Computed values

According to r²SCAN+rVV10, RbLiPaTe4 [P2_1/m] has a nearest-neighbour bond length d(Li–Te) of 2.61 angstrom, a nearest-neighbour bond length d(Pa–Te) of 2.94 angstrom and a nearest-neighbour bond length d(Rb–Te) of 3.58 angstrom.